Simulation summary

a free-standing (100) film of 12 cation layers cut from antipolar orthorhombic (Pbca) HfO2, indexed on a 10.0 × 5.2 × 5.0 Å cell, bare by r2SCAN+rVV10 (remark: not checked against measurements) → surface formation energy (mean of both faces) 2.37 J/m2, excess energy over the monoclinic bulk crystal (space group P21/c) 348.3 meV per cation, E$_{rel}$ of the parent crystal (reference: bulk monoclinic P21/c) 24.0 meV per cation, magnitude of the vacuum potential step across the slab 0.00 eV